Relaxed structures from a DFT study of an adlayer of C2H5 on Al/Cu-terminated η2-CuAl(001) (axes b < c < a)

They can include metastable forms and reference structures, such as a clean host or a free molecule. Learned potentials proposed many of the starting structures, and made any amorphous part.

A slab (Al60C12Cu55H30), relaxed in rev-vdW-DF2 with the first 80 atoms held:
157
Lattice="11.861 0 0 -5.7262 10.3872 0 0 0 30" pbc="T T F"
Al 3.222 1.439 6
Cu 5.719 1.651 6.026
Al -0.295 3.516 6
Cu 2.202 3.728 6.026
Al 8.048 5.594 6
Cu -1.315 5.806 6.026
Al 4.531 7.671 6
Cu 7.028 7.883 6.026
Al 1.013 9.749 6
Cu 3.511 9.961 6.026
Al 8.217 1.863 6.053
Al 4.699 3.94 6.053
Al 1.182 6.018 6.053
Al -2.335 8.095 6.053
Al 6.008 10.173 6.053
Cu 1.074 1.818 7.314
Cu 9.417 3.895 7.314
Cu 5.9 5.973 7.314
Cu 2.382 8.05 7.314
Cu -1.135 10.128 7.314
Cu 10.333 1.429 7.399
Cu 6.815 3.507 7.399
Cu 3.298 5.584 7.399
Cu -0.219 7.662 7.399
Cu -3.737 9.739 7.399
Al 5.745 1.694 8.638
Al 2.228 3.772 8.638
Al -1.29 5.849 8.638
Al 7.054 7.926 8.638
Al 3.536 10.004 8.638
Al 2.954 0.985 8.86
Al -0.563 3.063 8.86
Al 7.78 5.14 8.86
Al 4.263 7.217 8.86
Al 0.745 9.295 8.86
Al 0.163 0.276 9.083
Al 8.507 2.353 9.083
Al 4.989 4.431 9.083
Al 1.472 6.508 9.083
Al -2.046 8.586 9.083
Cu 7.436 0.541 10.321
Cu 3.919 2.618 10.321
Cu 0.401 4.696 10.321
Cu -3.116 6.773 10.321
Cu 5.227 8.851 10.321
Cu 4.834 0.152 10.406
Cu 1.317 2.229 10.406
Cu -2.201 4.307 10.406
Cu 6.143 6.384 10.406
Cu 2.625 8.462 10.406
Al 9.552 0.107 11.668
Cu 0.189 0.319 11.694
Al 2.686 0.531 11.72
Al 6.035 2.185 11.668
Cu 8.532 2.397 11.694
Al -0.832 2.608 11.72
Al 2.517 4.262 11.668
Cu 5.015 4.474 11.694
Al 7.512 4.686 11.72
Al -1 6.34 11.668
Cu 1.497 6.551 11.694
Al 3.995 6.763 11.72
Al -4.518 8.417 11.668
Cu -2.02 8.629 11.694
Al 0.477 8.841 11.72
Cu 7.404 0.486 12.982
Cu 3.886 2.564 12.982
Cu 0.369 4.641 12.982
Cu -3.148 6.718 12.982
Cu 5.195 8.796 12.982
Cu 4.802 0.097 13.067
Cu 1.284 2.175 13.067
Cu -2.233 4.252 13.067
Cu 6.111 6.33 13.067
Cu 2.593 8.407 13.067
Al 0.214 0.362 14.305
Al 8.557 2.44 14.305
Al 5.04 4.517 14.305
Al 1.523 6.595 14.305
Al -1.995 8.672 14.305
Al 5.759 1.698 14.631
Al 2.237 3.81 14.62
Al -1.262 5.873 14.627
Al 7.057 7.923 14.63
Al 2.954 1.012 14.665
Al -0.542 3.1 14.689
Al 7.804 5.148 14.671
Al 4.261 7.213 14.658
Al 0.741 9.297 14.662
Al 3.52 9.997 14.653
Cu 10.261 1.318 16
Cu 6.716 3.396 16.038
Cu -3.792 9.599 16.022
Cu 3.17 5.491 16.077
Cu -0.226 7.503 16.077
Cu 5.515 9.317 16.133
Cu 7.726 1.04 16.2
Cu 4.182 3.092 16.157
Cu 0.674 5.154 16.215
Cu -2.828 7.235 16.158
Al 0.642 1.077 17.032
Al -1.499 9.36 17.037
Cu 3.1 1.146 17.101
Al 8.957 3.167 17.067
Al 5.397 5.258 17.086
Cu 7.834 5.367 17.116
Cu 4.295 7.472 17.079
Cu 0.99 9.438 17.088
Cu -0.47 3.257 17.154
Al 5.619 1.434 17.613
Al 2.1 3.517 17.641
Al 1.833 7.103 17.646
Al 6.903 7.731 17.639
Al -1.453 5.624 17.655
Al 3.46 9.831 17.665
H 5.238 10.356 19.372
H 9.551 2.106 19.469
C 4.138 10.331 19.493
C 5.66 1.745 19.588
C 2.341 3.544 19.63
C -1.571 6.105 19.597
H -1.93 7.149 19.629
C 7.104 8.134 19.593
H 5.331 3.909 19.665
C 1.847 7.044 19.659
H -2.869 9.253 19.691
H -4.301 10.284 19.651
H 7.034 3.431 19.775
H 4.658 1.446 19.946
H 3.075 2.752 19.851
H 2.81 4.491 19.944
H 2.923 7.005 19.921
H 1.61 9.211 19.927
H 6.352 0.995 20.008
H 8.349 5.148 19.96
H -0.569 6.11 20.048
H 7.501 7.205 20.036
H 6.073 8.231 19.976
C -3.914 9.326 20.044
C 9.388 1.239 20.14
H 0.603 2.308 20.135
C 6.016 3.145 20.079
H 1.412 6.115 20.053
H 0.11 8.3 20.128
H 0.282 4.045 20.211
H 3.938 9.472 20.159
C 1.194 8.266 20.314
H 8.317 1.214 20.383
C 1.049 3.28 20.409
C -2.504 5.202 20.405
H -2.125 4.169 20.458
H 9.932 1.468 21.073
H -3.878 9.419 21.143
H 5.961 3.236 21.178
H -2.628 5.557 21.443
H 1.338 8.277 21.409
H 1.22 3.26 21.5

A slab (Al60C12Cu55H30), relaxed in rev-vdW-DF2 with the first 80 atoms held:
157
Lattice="11.861 0 0 -5.7262 10.3872 0 0 0 30" pbc="T T F"
Al 3.222 1.439 6
Cu 5.719 1.651 6.026
Al -0.295 3.516 6
Cu 2.202 3.728 6.026
Al 8.048 5.594 6
Cu -1.315 5.806 6.026
Al 4.531 7.671 6
Cu 7.028 7.883 6.026
Al 1.013 9.749 6
Cu 3.511 9.961 6.026
Al 8.217 1.863 6.053
Al 4.699 3.94 6.053
Al 1.182 6.018 6.053
Al -2.335 8.095 6.053
Al 6.008 10.173 6.053
Cu 1.074 1.818 7.314
Cu 9.417 3.895 7.314
Cu 5.9 5.973 7.314
Cu 2.382 8.05 7.314
Cu -1.135 10.128 7.314
Cu 10.333 1.429 7.399
Cu 6.815 3.507 7.399
Cu 3.298 5.584 7.399
Cu -0.219 7.662 7.399
Cu -3.737 9.739 7.399
Al 5.745 1.694 8.638
Al 2.228 3.772 8.638
Al -1.29 5.849 8.638
Al 7.054 7.926 8.638
Al 3.536 10.004 8.638
Al 2.954 0.985 8.86
Al -0.563 3.063 8.86
Al 7.78 5.14 8.86
Al 4.263 7.217 8.86
Al 0.745 9.295 8.86
Al 0.163 0.276 9.083
Al 8.507 2.353 9.083
Al 4.989 4.431 9.083
Al 1.472 6.508 9.083
Al -2.046 8.586 9.083
Cu 7.436 0.541 10.321
Cu 3.919 2.618 10.321
Cu 0.401 4.696 10.321
Cu -3.116 6.773 10.321
Cu 5.227 8.851 10.321
Cu 4.834 0.152 10.406
Cu 1.317 2.229 10.406
Cu -2.201 4.307 10.406
Cu 6.143 6.384 10.406
Cu 2.625 8.462 10.406
Al 9.552 0.107 11.668
Cu 0.189 0.319 11.694
Al 2.686 0.531 11.72
Al 6.035 2.185 11.668
Cu 8.532 2.397 11.694
Al -0.832 2.608 11.72
Al 2.517 4.262 11.668
Cu 5.015 4.474 11.694
Al 7.512 4.686 11.72
Al -1 6.34 11.668
Cu 1.497 6.551 11.694
Al 3.995 6.763 11.72
Al -4.518 8.417 11.668
Cu -2.02 8.629 11.694
Al 0.477 8.841 11.72
Cu 7.404 0.486 12.982
Cu 3.886 2.564 12.982
Cu 0.369 4.641 12.982
Cu -3.148 6.718 12.982
Cu 5.195 8.796 12.982
Cu 4.802 0.097 13.067
Cu 1.284 2.175 13.067
Cu -2.233 4.252 13.067
Cu 6.111 6.33 13.067
Cu 2.593 8.407 13.067
Al 0.214 0.362 14.305
Al 8.557 2.44 14.305
Al 5.04 4.517 14.305
Al 1.523 6.595 14.305
Al -1.995 8.672 14.305
Al 5.755 1.734 14.619
Al 2.257 3.797 14.621
Al -1.287 5.849 14.628
Al 3.548 10.008 14.632
Al 2.976 1.02 14.684
Al -0.539 3.072 14.672
Al 7.781 5.135 14.661
Al 4.257 7.219 14.66
Al 7.033 7.915 14.659
Al 0.747 9.325 14.672
Cu 10.227 1.322 16.036
Cu -0.27 7.521 16.021
Cu -3.806 9.626 15.999
Cu 6.682 3.416 16.081
Cu 3.288 5.428 16.074
Cu -2.833 7.239 16.135
Cu 7.695 1.011 16.16
Cu 4.19 3.075 16.207
Cu 0.689 5.152 16.151
Cu 5.516 9.354 16.197
Al 0.614 1.098 17.049
Al 2.02 7.279 17.049
Al -1.564 9.378 17.04
Cu 3.053 1.175 17.146
Al 8.904 3.193 17.084
Cu -0.52 3.292 17.117
Cu 7.779 5.413 17.085
Cu 4.515 7.362 17.084
Cu 0.895 9.448 17.117
Al 5.617 1.438 17.643
Al 2.067 3.537 17.639
Al -1.455 5.644 17.622
Al 3.417 9.749 17.622
Al 5.327 5.017 17.655
Al 6.99 7.782 17.681
H 1.696 0.101 19.402
C -1.233 6.139 19.549
C -4.318 8.331 19.535
C 5.853 1.473 19.633
H 8.734 1.853 19.606
C 1.937 3.998 19.584
H 1.751 5.086 19.625
H -1.327 7.237 19.628
H -3.232 8.134 19.591
C 3.477 10.1 19.593
H 10.464 1.493 19.728
C 5.29 4.97 19.666
H -0.147 3.353 19.787
H -0.198 5.904 19.849
H 6.641 0.737 19.855
H 4.963 7.137 19.868
H 6.19 10.02 19.904
C 9.467 1.148 20.042
H 6.248 2.451 19.95
H 6.36 4.947 19.952
H 4.222 9.411 20.029
H 2.5 9.747 19.97
C -4.607 9.757 19.998
H 2.898 3.832 20.091
H 4.858 4.039 20.058
H 3.517 6.166 20.149
H 4.238 0.091 20.16
H 3.744 1.789 20.181
H 8.585 5.668 20.188
H 7.078 7.607 20.227
C 0.82 3.247 20.309
C 4.606 6.186 20.301
C 4.582 1.11 20.408
H 1.032 2.168 20.373
H -2.128 4.343 20.433
C -2.236 5.439 20.471
H 9.405 1.269 21.138
H -4.323 9.924 21.052
H 0.669 3.615 21.339
H 4.783 6.242 21.389
H 4.741 1.138 21.5
H -2.112 5.741 21.526

A slab (Al60C14Cu55H35), relaxed in rev-vdW-DF2 with the first 80 atoms held:
164
Lattice="11.861 0 0 -5.7262 10.3872 0 0 0 30" pbc="T T F"
Al 3.222 1.439 6
Cu 5.719 1.651 6.026
Al -0.295 3.516 6
Cu 2.202 3.728 6.026
Al 8.048 5.594 6
Cu -1.315 5.806 6.026
Al 4.531 7.671 6
Cu 7.028 7.883 6.026
Al 1.013 9.749 6
Cu 3.511 9.961 6.026
Al 8.217 1.863 6.053
Al 4.699 3.94 6.053
Al 1.182 6.018 6.053
Al -2.335 8.095 6.053
Al 6.008 10.173 6.053
Cu 1.074 1.818 7.314
Cu 9.417 3.895 7.314
Cu 5.9 5.973 7.314
Cu 2.382 8.05 7.314
Cu -1.135 10.128 7.314
Cu 10.333 1.429 7.399
Cu 6.815 3.507 7.399
Cu 3.298 5.584 7.399
Cu -0.219 7.662 7.399
Cu -3.737 9.739 7.399
Al 5.745 1.694 8.638
Al 2.228 3.772 8.638
Al -1.29 5.849 8.638
Al 7.054 7.926 8.638
Al 3.536 10.004 8.638
Al 2.954 0.985 8.86
Al -0.563 3.063 8.86
Al 7.78 5.14 8.86
Al 4.263 7.217 8.86
Al 0.745 9.295 8.86
Al 0.163 0.276 9.083
Al 8.507 2.353 9.083
Al 4.989 4.431 9.083
Al 1.472 6.508 9.083
Al -2.046 8.586 9.083
Cu 7.436 0.541 10.321
Cu 3.919 2.618 10.321
Cu 0.401 4.696 10.321
Cu -3.116 6.773 10.321
Cu 5.227 8.851 10.321
Cu 4.834 0.152 10.406
Cu 1.317 2.229 10.406
Cu -2.201 4.307 10.406
Cu 6.143 6.384 10.406
Cu 2.625 8.462 10.406
Al 9.552 0.107 11.668
Cu 0.189 0.319 11.694
Al 2.686 0.531 11.72
Al 6.035 2.185 11.668
Cu 8.532 2.397 11.694
Al -0.832 2.608 11.72
Al 2.517 4.262 11.668
Cu 5.015 4.474 11.694
Al 7.512 4.686 11.72
Al -1 6.34 11.668
Cu 1.497 6.551 11.694
Al 3.995 6.763 11.72
Al -4.518 8.417 11.668
Cu -2.02 8.629 11.694
Al 0.477 8.841 11.72
Cu 7.404 0.486 12.982
Cu 3.886 2.564 12.982
Cu 0.369 4.641 12.982
Cu -3.148 6.718 12.982
Cu 5.195 8.796 12.982
Cu 4.802 0.097 13.067
Cu 1.284 2.175 13.067
Cu -2.233 4.252 13.067
Cu 6.111 6.33 13.067
Cu 2.593 8.407 13.067
Al 0.214 0.362 14.305
Al 8.557 2.44 14.305
Al 5.04 4.517 14.305
Al 1.523 6.595 14.305
Al -1.995 8.672 14.305
Al 2.937 0.986 14.644
Al 5.745 1.681 14.63
Al 2.23 3.782 14.629
Al -1.267 5.888 14.628
Al 4.268 7.203 14.636
Al 7.069 7.935 14.625
Al 3.532 9.994 14.631
Al -0.561 3.099 14.677
Al 7.807 5.158 14.676
Al 0.732 9.283 14.659
Cu 10.277 1.292 16.007
Cu 6.732 3.38 16.009
Cu 7.715 0.999 16.132
Cu 4.192 3.087 16.132
Cu 3.154 5.487 16.051
Cu -0.297 7.527 16.127
Cu 5.519 9.314 16.141
Cu -3.754 9.563 16.063
Cu 0.658 5.153 16.182
Cu -2.839 7.217 16.191
Al 0.7 1.033 17.049
Cu 3.2 1.095 17.045
Al 5.396 5.242 17.035
Cu 4.252 7.47 17.034
Al 8.974 3.128 17.058
Cu -0.416 3.203 17.13
Cu 7.848 5.324 17.131
Cu 0.892 9.447 17.08
Al 5.653 1.43 17.609
Al 2.095 3.506 17.613
Al 1.788 7.12 17.638
Al 6.862 7.667 17.614
Al -1.643 9.18 17.619
Al 3.396 9.818 17.619
Al -1.466 5.559 17.652
H 8.231 2.331 19.266
H 11.682 0.163 19.39
H 10.723 1.652 19.485
C 6.128 1.762 19.535
H 3.434 2.647 19.491
C 2.738 3.502 19.512
C 3.8 10.215 19.548
H 7.134 3.694 19.564
C -1.127 5.662 19.621
C 2.137 6.931 19.617
H 3.238 7.059 19.649
C 6.568 7.859 19.593
C -2.033 9.018 19.585
H 2.19 0.24 19.67
H 3.371 4.391 19.684
H -0.031 5.676 19.704
H -2.676 8.136 19.716
H 5.498 8.113 19.681
C 7.328 2.645 19.834
C 10.789 0.62 19.86
H 8.646 0.328 19.984
H 6.28 0.748 19.951
H 5.245 2.172 20.05
H 1.967 5.901 19.957
H -1.479 6.625 20.009
H -4.744 8.723 19.994
H 3.846 9.228 20.038
H -1.362 3.536 20.102
H 6.26 5.743 20.066
H -1.081 8.785 20.087
H 1.377 8.932 20.152
C -2.679 10.235 20.248
H 3.76 0.676 20.355
H 7.915 6.306 20.357
C 6.858 6.603 20.415
H 1.097 2.413 20.463
C -1.693 4.521 20.465
H 9.07 4.515 20.461
C 1.734 3.293 20.646
C 1.467 7.919 20.577
H 1.061 4.152 20.774
H 0.452 7.585 20.833
H 11.007 0.671 20.942
H 7.628 2.621 20.897
H -3.056 10.002 21.26
H -1.371 4.597 21.519
H 6.615 6.747 21.482
H 2.027 8.015 21.522
H 2.241 3.129 21.612

A slab (Al60C14Cu55H35), relaxed in rev-vdW-DF2 with the first 80 atoms held:
164
Lattice="11.861 0 0 -5.7262 10.3872 0 0 0 30" pbc="T T F"
Al 3.222 1.439 6
Cu 5.719 1.651 6.026
Al -0.295 3.516 6
Cu 2.202 3.728 6.026
Al 8.048 5.594 6
Cu -1.315 5.806 6.026
Al 4.531 7.671 6
Cu 7.028 7.883 6.026
Al 1.013 9.749 6
Cu 3.511 9.961 6.026
Al 8.217 1.863 6.053
Al 4.699 3.94 6.053
Al 1.182 6.018 6.053
Al -2.335 8.095 6.053
Al 6.008 10.173 6.053
Cu 1.074 1.818 7.314
Cu 9.417 3.895 7.314
Cu 5.9 5.973 7.314
Cu 2.382 8.05 7.314
Cu -1.135 10.128 7.314
Cu 10.333 1.429 7.399
Cu 6.815 3.507 7.399
Cu 3.298 5.584 7.399
Cu -0.219 7.662 7.399
Cu -3.737 9.739 7.399
Al 5.745 1.694 8.638
Al 2.228 3.772 8.638
Al -1.29 5.849 8.638
Al 7.054 7.926 8.638
Al 3.536 10.004 8.638
Al 2.954 0.985 8.86
Al -0.563 3.063 8.86
Al 7.78 5.14 8.86
Al 4.263 7.217 8.86
Al 0.745 9.295 8.86
Al 0.163 0.276 9.083
Al 8.507 2.353 9.083
Al 4.989 4.431 9.083
Al 1.472 6.508 9.083
Al -2.046 8.586 9.083
Cu 7.436 0.541 10.321
Cu 3.919 2.618 10.321
Cu 0.401 4.696 10.321
Cu -3.116 6.773 10.321
Cu 5.227 8.851 10.321
Cu 4.834 0.152 10.406
Cu 1.317 2.229 10.406
Cu -2.201 4.307 10.406
Cu 6.143 6.384 10.406
Cu 2.625 8.462 10.406
Al 9.552 0.107 11.668
Cu 0.189 0.319 11.694
Al 2.686 0.531 11.72
Al 6.035 2.185 11.668
Cu 8.532 2.397 11.694
Al -0.832 2.608 11.72
Al 2.517 4.262 11.668
Cu 5.015 4.474 11.694
Al 7.512 4.686 11.72
Al -1 6.34 11.668
Cu 1.497 6.551 11.694
Al 3.995 6.763 11.72
Al -4.518 8.417 11.668
Cu -2.02 8.629 11.694
Al 0.477 8.841 11.72
Cu 7.404 0.486 12.982
Cu 3.886 2.564 12.982
Cu 0.369 4.641 12.982
Cu -3.148 6.718 12.982
Cu 5.195 8.796 12.982
Cu 4.802 0.097 13.067
Cu 1.284 2.175 13.067
Cu -2.233 4.252 13.067
Cu 6.111 6.33 13.067
Cu 2.593 8.407 13.067
Al 0.214 0.362 14.305
Al 8.557 2.44 14.305
Al 5.04 4.517 14.305
Al 1.523 6.595 14.305
Al -1.995 8.672 14.305
Al 2.934 0.986 14.65
Al 5.738 1.662 14.648
Al 2.221 3.787 14.634
Al -1.262 5.891 14.623
Al 4.272 7.206 14.643
Al 7.067 7.945 14.625
Al 3.54 9.984 14.645
Al -0.56 3.103 14.684
Al 7.81 5.161 14.662
Al 0.739 9.278 14.66
Cu 10.29 1.292 16.012
Cu 6.732 3.384 15.981
Cu 7.724 1 16.128
Cu 4.191 3.09 16.117
Cu 3.145 5.497 16.054
Cu -0.304 7.535 16.126
Cu -3.747 9.561 16.081
Cu 0.657 5.165 16.206
Cu -2.847 7.213 16.177
Cu 5.531 9.318 16.174
Al 0.724 1.045 17.049
Al 8.991 3.142 17.021
Al 5.393 5.263 17.008
Cu 3.237 1.09 17.051
Cu -0.397 3.211 17.146
Cu 7.839 5.314 17.1
Cu 4.228 7.485 17.051
Cu 0.86 9.486 17.085
Al 2.127 3.505 17.629
Al 1.758 7.145 17.641
Al 6.848 7.652 17.63
Al -1.651 9.148 17.626
Al 3.384 9.819 17.642
Al 5.68 1.467 17.655
Al -1.459 5.567 17.65
H 7.411 2.318 19.262
H 11.687 0.17 19.366
C 6.311 2.266 19.402
H 5.973 3.318 19.393
H 10.757 1.675 19.468
H 3.63 2.9 19.546
C 2.792 3.616 19.52
C -1.63 5.676 19.649
C 1.892 6.867 19.628
C 6.753 7.65 19.644
C -1.859 9.229 19.622
C 3.801 10.262 19.557
H 3.101 0.888 19.653
H 3.251 4.607 19.669
C 10.809 0.644 19.849
H 5.311 5.999 19.848
H -2.457 6.378 19.841
H 2.987 6.785 19.774
H -3.882 10.048 19.823
H 9.013 3.872 19.945
H 1.483 5.887 19.909
H 8.661 0.411 19.981
H 7.006 5.49 19.963
H 6.058 8.443 19.961
H -0.846 9.504 19.96
H -0.724 6.132 20.075
H -4.122 7.914 20.052
H -2.072 8.255 20.081
H 3.827 9.281 20.066
C -2.847 10.29 20.1
H -1.112 3.619 20.202
C 6.306 6.303 20.222
H 1.481 8.967 20.151
C -1.929 4.343 20.338
H 1.314 2.323 20.496
C 1.331 7.952 20.55
C 1.803 3.299 20.644
H 1.003 4.051 20.713
H 0.25 7.829 20.7
H 6.356 0.587 20.816
C 6.003 1.628 20.757
H 11.044 0.698 20.927
H 4.924 1.619 20.971
H 2.903 0.036 21.196
H 6.234 6.333 21.323
H -2.075 4.468 21.425
H 1.802 7.925 21.547
H 6.49 2.182 21.578
H 2.301 3.266 21.628

A slab (Al60C14Cu55H35), relaxed in rev-vdW-DF2 with the first 80 atoms held:
164
Lattice="11.861 0 0 -5.7262 10.3872 0 0 0 30" pbc="T T F"
Al 3.222 1.439 6
Cu 5.719 1.651 6.026
Al -0.295 3.516 6
Cu 2.202 3.728 6.026
Al 8.048 5.594 6
Cu -1.315 5.806 6.026
Al 4.531 7.671 6
Cu 7.028 7.883 6.026
Al 1.013 9.749 6
Cu 3.511 9.961 6.026
Al 8.217 1.863 6.053
Al 4.699 3.94 6.053
Al 1.182 6.018 6.053
Al -2.335 8.095 6.053
Al 6.008 10.173 6.053
Cu 1.074 1.818 7.314
Cu 9.417 3.895 7.314
Cu 5.9 5.973 7.314
Cu 2.382 8.05 7.314
Cu -1.135 10.128 7.314
Cu 10.333 1.429 7.399
Cu 6.815 3.507 7.399
Cu 3.298 5.584 7.399
Cu -0.219 7.662 7.399
Cu -3.737 9.739 7.399
Al 5.745 1.694 8.638
Al 2.228 3.772 8.638
Al -1.29 5.849 8.638
Al 7.054 7.926 8.638
Al 3.536 10.004 8.638
Al 2.954 0.985 8.86
Al -0.563 3.063 8.86
Al 7.78 5.14 8.86
Al 4.263 7.217 8.86
Al 0.745 9.295 8.86
Al 0.163 0.276 9.083
Al 8.507 2.353 9.083
Al 4.989 4.431 9.083
Al 1.472 6.508 9.083
Al -2.046 8.586 9.083
Cu 7.436 0.541 10.321
Cu 3.919 2.618 10.321
Cu 0.401 4.696 10.321
Cu -3.116 6.773 10.321
Cu 5.227 8.851 10.321
Cu 4.834 0.152 10.406
Cu 1.317 2.229 10.406
Cu -2.201 4.307 10.406
Cu 6.143 6.384 10.406
Cu 2.625 8.462 10.406
Al 9.552 0.107 11.668
Cu 0.189 0.319 11.694
Al 2.686 0.531 11.72
Al 6.035 2.185 11.668
Cu 8.532 2.397 11.694
Al -0.832 2.608 11.72
Al 2.517 4.262 11.668
Cu 5.015 4.474 11.694
Al 7.512 4.686 11.72
Al -1 6.34 11.668
Cu 1.497 6.551 11.694
Al 3.995 6.763 11.72
Al -4.518 8.417 11.668
Cu -2.02 8.629 11.694
Al 0.477 8.841 11.72
Cu 7.404 0.486 12.982
Cu 3.886 2.564 12.982
Cu 0.369 4.641 12.982
Cu -3.148 6.718 12.982
Cu 5.195 8.796 12.982
Cu 4.802 0.097 13.067
Cu 1.284 2.175 13.067
Cu -2.233 4.252 13.067
Cu 6.111 6.33 13.067
Cu 2.593 8.407 13.067
Al 0.214 0.362 14.305
Al 8.557 2.44 14.305
Al 5.04 4.517 14.305
Al 1.523 6.595 14.305
Al -1.995 8.672 14.305
Al 2.936 0.986 14.644
Al 5.749 1.685 14.628
Al 2.235 3.784 14.628
Al -1.266 5.89 14.615
Al 4.271 7.201 14.641
Al 7.064 7.936 14.629
Al -0.559 3.101 14.679
Al 7.808 5.158 14.678
Al 0.727 9.286 14.65
Al 3.529 9.977 14.655
Cu 10.282 1.294 16.006
Cu 6.723 3.385 16.017
Cu 7.726 1.008 16.143
Cu 4.194 3.09 16.135
Cu 3.145 5.494 16.06
Cu -0.29 7.528 16.103
Cu -3.754 9.561 16.067
Cu 0.656 5.149 16.171
Cu -2.844 7.215 16.181
Cu 5.526 9.317 16.165
Al 0.71 1.043 17.043
Cu 3.206 1.09 17.044
Al 8.972 3.139 17.047
Al 5.385 5.271 17.031
Cu 4.204 7.499 17.045
Cu -0.415 3.206 17.133
Cu 7.832 5.332 17.13
Cu 0.943 9.43 17.064
Al 5.655 1.412 17.598
Al 2.106 3.504 17.619
Al -1.474 5.567 17.616
Al 6.85 7.671 17.637
Al -1.628 9.156 17.578
Al 1.744 7.105 17.671
Al 3.433 9.859 17.668
H 8.157 2.393 19.333
H -0.204 0.553 19.456
C 6.106 1.66 19.543
H 3.634 2.91 19.475
C 2.776 3.601 19.509
H 10.502 1.885 19.592
H 6.962 3.666 19.638
C -1.148 5.633 19.585
C 6.709 7.837 19.636
C -1.853 9.105 19.573
C 3.84 10.285 19.592
H 3.216 4.596 19.678
H -0.322 4.919 19.741
H 3.044 6.803 19.73
C 1.943 6.876 19.659
H 3.346 0.824 19.829
H -0.745 6.623 19.831
H -3.778 10.137 19.763
H 6.363 0.64 19.886
C 10.703 0.855 19.934
C 7.226 2.627 19.891
H 4.917 6.591 19.871
H -2.202 8.118 19.908
H 6.22 8.797 19.864
H 1.564 5.901 19.985
H -0.834 9.219 19.975
H 4.035 9.296 20.048
H 8.632 0.254 20.055
H 5.195 1.937 20.096
H 6.43 5.718 20.137
H -4.143 7.893 20.067
C -2.744 10.216 20.128
H 1.489 8.976 20.172
H -3.198 5.904 20.324
C 5.932 6.69 20.287
H 9.235 4.23 20.367
H 1.362 2.232 20.476
C -2.313 5.275 20.505
C 1.457 7.97 20.616
C 1.846 3.204 20.658
H 1.042 3.938 20.817
H 0.421 7.792 20.935
H 10.905 0.901 21.019
H 7.5 2.601 20.961
H -2.787 10.207 21.232
H 5.822 6.833 21.376
H 2.071 8.005 21.532
H 2.396 3.118 21.611
H -2.042 5.392 21.569
